First-principles data

Compound & System & Method & Remark & Energy at the top of the minimum-energy path relative to the unreacted neutral site and isolated HF [eV] \\
\hline
regular Si–N bond in the interfacial region of Si$_3$N$_4$ on Si(001) & 0.5 Å into the Si from interface 1, total charge 0, reaction: among the atoms of Si-N + HF, a step that breaks F-H and forms Si-F and N-H & HSE06 & one path at one site in one model; a more direct path may be much lower; not checked against measurements & 0.76 \\